At the r²SCAN level, orthorhombic Zr₃TaC₄ (Cmmm, orthorhombic) shows a volumetric mass density of 8.35 g cm⁻³, an energy relative to the most stable decomposition products of 1 meV per atom, a cohesion energy of 7.89 eV atom⁻¹ and a density of states at the Fermi level of 0.19 per eV per atom.

At the r²SCAN level, triclinic CaZrTa₂O₂N₄ (P1, triclinic) shows a volumetric mass density of 7.82 g cm⁻³, an energy relative to the most stable decomposition products of 63 meV per atom and a cohesion energy of 6.91 eV atom⁻¹.

According to GGA-PBEsol, hexagonal Cu₇Ge₂ (P-62m, hexagonal) has a volumetric mass density of 8.81 g cm⁻³, an energy relative to the most stable decomposition products of 69 meV per atom and a density of states at the Fermi level of 0.26 per eV per atom.

According to r²SCAN, orthorhombic Mg₂AlSbN₄ (Pmn2₁, orthorhombic) has a volumetric mass density of 4.20 g cm⁻³, an energy relative to the most stable decomposition products of 20 meV per atom and a cohesion energy of 4.39 eV atom⁻¹.